crystal; method; remark; single-step enthalpy barrier at 298 K [kJ/mol]
gas-phase reaction SnH3(OiPr) → SnH4 + Me2CO; CCSD(T)//PBE0-D3(BJ); not checked against measurements; 209.4